Calculated properties

compound & system & method & Cr 3d weight in the excess-electron MO of the relaxed anion [%] & C 2p weight in the excess-electron MO of the relaxed anion [%] & O 2p weight in the excess-electron MO of the relaxed anion [%] & Cr 4s weight in the excess-electron MO of the relaxed anion [%] & contribution from outside the free atoms' occupied shells to the extra electron's orbital in the optimised anion [%] & RMS orbital radius of the additional electron in the relaxed negative ion [Å] \\
\hline
gaseous Cr(CO)4(PF3) & name: tetracarbonyl(trifluorophosphine)chromium & ωB97M-V//ωB97X-D3(BJ) & 36 & 36 & 17 & 4 & 5 & 1.9 \\